1. 1L-WSSe on 1L-MoSe2 (AbA/BaB, Se-W-S bottom to top), site order bottom to top, uppercase = anion, coherently strained layers: rev-vdW-DF2 (remark: not checked against measurements) electrostatic potential jump from the vacuum below to the vacuum above -675.6 mV, interlayer shear mode (SM) frequency for rigid layers 17.8 1/cm, rigid-layer compressional mode frequency 29.7 1/cm
2. an adlayer of CN on Co(0001), 0.85 nm² cell: rev-vdW-DF2 (remark: at best metastable in rev-vdW-DF2) work function at a coverage of 10.6 per nm² 7.97 eV, mean atoms-in-molecules (Bader) net charge per adsorbate at 10.6 per square nanometre -0.54 e, work function at a coverage of 11.8 per nm² 8.27 eV, mean atoms-in-molecules (Bader) net charge per adsorbate at 11.8 per square nanometre -0.48 e
3. amorphous InGaZnO_x (In/Ga/Zn molar ratio 2/1/2), In atom (neighbours O at 2.00, 2.05, 2.08 and 2.10 Å; nearest metal Ga at 3.39 Å; 3.41 Å from the defect) at interstitial H (charge 0; as H on metal; nearest metals Zn at 1.7 Å, Ga at 3.0 Å, Zn at 3.4 Å, In at 3.4 Å and In at 3.5 Å): HSE06 on r²SCAN geometries (remark: a learned potential made the glass; the structure isn't a minimum in HSE06; this form is never the stable one in HSE06) integrated s spin density within the atom's PAW sphere -0.001 electrons, p contribution to the atom's net spin in its projector augmented-wave (PAW) sphere -0.001 electrons, on-site d spin population (PAW sphere) 0.000 electrons
4. Heusler Ni2HfGa: r²SCAN + Boltzmann transport with electron-phonon scattering (remark: this method missed its lab check on Hall coefficients for a constant mean free path) low-field ordinary Hall constant at 295 K (positive if hole-like) -0.825 ×10⁻¹⁰ m³/C, μ_Hall (T = 295 K, e-ph scattering only) 1.2 cm2/V·s
5. amorphous InGaZnO_x (In/Ga/Zn molar ratio 5/1/6), O atom (bonded to 1 In and 3 Zn; 2.82 Å from the defect) at interstitial H (charge -1; as a hydroxyl; nearest metals Zn at 2.1 Å, In at 2.4 Å, Zn at 2.5 Å, Zn at 2.6 Å and Zn at 2.9 Å): HSE06 on r²SCAN geometries (remark: such values missed their lab check; a learned potential made the glass; the structure isn't a minimum in HSE06; it may ionize in a larger cell; metals trap two of the electrons, and in HSE06 such forms are almost never as stable as charge +1; includes a lasting rearrangement of the glass) ¹⁷O QCC (C_Q) 2.73 MHz
6. Zn impurity at the hcp Ru (10-13)[1-210] symmetric tilt GB, taking the place of ruthenium atoms, 2.25 solute atoms per square nanometre: DFT-r2SCAN shortest Zn-Ru contact 2.51 angstrom, Bader-analysis charge state of the zinc solute (negative = electrons gained) 0.30 e, change in grain boundary normal expansion with respect to the clean boundary 0.00 angstrom
7. the gas-phase dissociative electron attachment e⁻ + NiCpF → NiF + Cp⁻: B2GP-PLYP-D3(BJ)//ωB97X-D3(BJ) (remark: not checked against measurements) thermochemical reaction threshold ΔE(0 K) 1.37 eV
8. a-InGaO (In:Ga = 1:1), O atom (bonded to 2 In and 1 Ga at 1.83 to 2.12 Å) (the higher in coupling of 2 such), quenched structure 4, no defects: HSE06 on r²SCAN geometries (remark: such values missed their lab check; a learned potential made the glass) ¹⁷O QCC (C_Q) 5.08 MHz